When a Zn atom (bonded to 4 O at 1.93 to 2.16 Å) in non-crystalline InGaZnO4 formed by cooling at 270 kelvin per picosecond (defect-free, melt-quenched sample 1) is calculated with HSE06 on r2SCAN geometries (remark: such values missed their lab check; a learned potential made the glass; the sign means little, as η is near 1), the quadrupole coupling C_Q of ⁶⁷Zn is -32.4 MHz.